Computed values

CaAg [Cmcm] / MACE-MPA-0 (machine-learned potential) / lowest optical phonon at the zone centre (negative if imaginary): 69.06 cm⁻¹
Co2FeAl [Fm-3m], -3.6% uniaxial strain along [001], other dimensions held / r2SCAN (remark: without LO-TO splitting) / highest zone-center phonon: 390 cm⁻¹
BeCd3O4 [I-42m] / r2SCAN (remark: doubtful) / static dielectric constant: 10.9
Pb4GeSe3Te2 [R3m] / optB88-vdW / hole mass (harmonic mean over directions): 0.118 m_e
TiCo3B [Pm-3m] / HSE06 (remark: without LO-TO splitting) / highest zone-center phonon: 742 cm⁻¹
Hg3Ga3S3Te2Se [P31m] / r2SCAN+D3(BJ) / formation energy: -0.33 eV per atom
SrAgO2 [C2/m], +2.4% uniaxial strain along [001] / r2SCAN / volume: 15.6 Å³ per atom
LaNbS4 [P2/c] / r2SCAN+SOC / formation energy: -1.67 eV per atom
Ta2MoLi [P4/mmm], on the lattice of Ta2MoZn / HSE06 / computed band gap: 0.00 eV
BeCuAuSiSe4 [I-4] / SCAN / electron effective mass: 0.11 electron masses
4H-Ge [P63/mmc], -2.4% uniaxial strain along [11-20] / r2SCAN / lowest optical phonon at the zone centre (negative if imaginary): 51.07 cm⁻¹
GaAl3As3Sb [Cm] / PBEsol+D3 / electron effective mass: 0.27 electron masses
Ag2HgSiSe3Te [Cm], -0.75% biaxial strain in the (001) plane / PBEsol (remark: without LO-TO splitting) / highest zone-center phonon: 395 cm⁻¹
SrPdZn [P-6m2] / MS2 (remark: doubtful: the cell isn't fully relaxed) / density of states within about 0.2 eV of the Fermi level: 2.591 states/eV per atom / mean Fermi velocity: 1.148 10⁵ m/s
MgZn2Se3 [I-4m2], -2% biaxial strain in the (001) plane / LDA (VWN) / computed band gap: 1.42 eV
AlB4N3P2 [R3m], -3% biaxial strain in the (0001) plane / r2SCAN / energy relative to the unstrained cell: 30.44 meV/atom / mean in-plane stress, positive in tension: -18.20 GPa
15R-SiC [R3m], +1.6% biaxial strain in the (11-20) plane, other dimensions held / Tersoff (force field) / energy relative to the unstrained cell: 9.283 meV/atom / mean in-plane stress, positive in tension: 8.903 GPa
Cd3BeSeTe3 [Pmm2] / PET-OMAD-S (machine-learned potential) / bulk modulus: 46 GPa
YBiO3 [R-3] / PET-OMat-S (machine-learned potential) / volume: 15.8 Å³ per atom
WAl3 [Pm-3m] / r2SCAN / computed band gap: 0.00 eV
Ba2Al3InSe4Te4 [Pm] / r2SCAN+D3(BJ)-ATM / electron effective mass: 0.47 electron masses
Au2Ga2Sn [P-3m1] / HSE06 / density of states within about 0.2 eV of the Fermi level: 0.277 states/eV per atom
CaSc2AlO [P4/mmm] / AM05 / density of states within about 0.2 eV of the Fermi level: 0.496 states/eV per atom
B2NP [Pmn21] / HLE17 / electron effective mass: 0.55 electron masses